{"compound": "wurtzite ZnS", "space_group": "P63mc", "system": "(11-20) surface, 3.8 Å film", "method": "HSE06@PBE", "electron affinity χ [eV]": 2.95, "expt.": "ZnS (phase not stated): electron affinity 3.9 eV (300 K)"}
{"compound": "orthorhombic MgSiN2", "space_group": "Pna21", "system": "(010) surface, 12.9 Å film", "method": "rev-vdW-DF2", "electron affinity χ [eV]": 2.77}
{"compound": "NiGa2S4 (nickel gallium sulfide)", "space_group": "P-3m1, trigonal", "method": "vdW-DF-cx", "remark": "doubtful: the smearing may have much effect on the result", "electronic density of states near the Fermi level (within about 0.2 eV) [states/eV per atom]": 0.493, "spin polarization near the Fermi level [%]": -23.73, "max. atomic spin moment ms [μ_B]": 0.955}
{"compound": "ordered GaTe0.5Se0.5", "system": "neutral Se on the Ga site (Se(Ga)) (next to 1 Ga and 3 Te) in a sheet, 64-atom host supercell", "method": "GGA-PBE", "thickness excluding van der Waals radii [Å]": 5.151, "mean radial displacement of the defect's first coordination shell (positive outward) [Å]": 0.198, "maximum host-atom displacement Δr_max [Å]": 0.272}